According to PBEsol on r²SCAN geometries, H on O's site (1.1 Å outside the electrode's outer plane that the polarization points towards; nearest its centre are H at 0.0 Å, W at 2.0 Å and W at 2.0 Å) in a stack of W(001)/orthorhombic Hf₀.₅Zr₀.₅O₂/W(001) stack with 6.0 extra O atoms per nm² (remark: atoms' shifts narrowly missed their lab check; one small model of the interface; the stack has a lower, rebuilt form; includes a wider rearrangement of the stack) has an initial-state W 4f binding-energy shift caused by the defect (one atom 2.0 Å from the defect's centre, the lower in value of 2 sorts there) of -0.43 eV, an initial-state W 4f binding-energy shift caused by the defect (one atom 2.0 Å from the defect's centre, the higher in value of 2 sorts there) of 0.01 eV, an initial-state Zr 3d binding-energy shift caused by the defect (one atom 2.4 Å from the defect's centre) of 0.14 eV, an initial-state O 1s binding-energy shift caused by the defect (one atom 2.5 Å from the defect's centre, the lower in value of 2 sorts there) of -0.05 eV, an initial-state O 1s binding-energy shift caused by the defect (one atom 2.5 Å from the defect's centre, the higher in value of 2 sorts there) of 0.04 eV and an initial-state O 1s binding-energy shift caused by the defect (one atom 2.6 Å from the defect's centre) of 0.49 eV.